## PtRh3Mn(010) slab (P21/m, monoclinic), film 3.8 angstroms in thickness
PBEsol+DMFT results
remark: not the ground state
largest lasting moment of a d shell in the paramagnet: 4.038 μB
largest instantaneous moment of a d shell: 4.128 μB

## RhRb4O5 (I4, tetragonal), N_O (site 1 of 2), substituted fraction x = 1/15
PBEsol+DMFT results
largest lasting moment of a d shell in the paramagnet: 1.730 μB
largest instantaneous moment of a d shell: 2.189 μB

## NiPtFe2(11-20) slab (R-3m, rhombohedral), film 3.9 angstroms in thickness
PBEsol+DMFT results
largest lasting moment of a d shell in the paramagnet: 2.788 μB
largest instantaneous moment of a d shell: 2.933 μB

## MnTi2Se6 (C2/m, monoclinic), vanadium-for-Ti substitution, substituted fraction x = 1/6
PBEsol+DMFT results
largest lasting moment of a d shell in the paramagnet: 3.093 μB
largest instantaneous moment of a d shell: 3.335 μB